PBE+D3(BJ) gives Cd substituting for Ga (site 3 of 4) in Ga4Te3Se (P3m1) (6.25% Cd) (remark: doubtful: the moment doesn't fit the electron count, so bands are partly filled on this k-mesh) a cell spin magnetic moment of 0.552 μB and a largest single-site spin moment (m_max) of 0.029 μB.
DFT-PBEsol gives InGaPSb (P3m1, no. 156) an average DOS within approximately ±0.2 eV of the Fermi level of 0.175 states/eV per atom.
SevenNet-0+D3(BJ) (machine-learned potential) gives alpha-LiAlO2 (11-20) (R-3m, no. 166) (8.4-Å-thick slab) a γ_surf of 2.38 J/m2.
When SiC (4H, P63mc) is measured, the work function is 4.5 eV. optB88-vdW predicts that SiC (11-20) (P3m1, no. 156) (7.7-Å-thick slab) has a WF of 5.19 eV.